Simulation summary

## monolayer of Ga2S2Se adopting the α-In2Se3 structure, layer sequence S–Ga–Se–Ga–S from top to bottom, homogeneous switching at fixed cell, TS geometry
r2SCAN+rVV10 results
remark: not checked against measurements
Ga–Se bond length for Ga in 4-fold coordination: 2.31 Å
shortest Ga–S interatomic distance for Ga with 4 neighbours: 2.32 Å
largest Ga–S interatomic distance for Ga with 4 neighbours: 2.36 Å
shortest Ga–S interatomic distance for Ga with 6 neighbours: 2.32 Å
largest Ga–S interatomic distance for Ga with 6 neighbours: 2.38 Å
shortest Ga–Se interatomic distance for Ga with 6 neighbours: 2.36 Å